HSE06 run on rutile SnO2 (space group P42/mnm), Al on Sn's site next to Sb on Sn's site, charge +1, spin 1/2, about C1 symmetry, nucleus: Sn with 6 O at 2.06 to 2.11 Å, 3.67 Å from the atom with the most spin (remark: the isotropic part lacks core polarization) finished: ¹¹⁹Sn isotropic hyperfine parameter = 18.1 MHz, axial component b of the tin-119 hyperfine tensor (A∥ = A_iso + 2b) = -0.45 MHz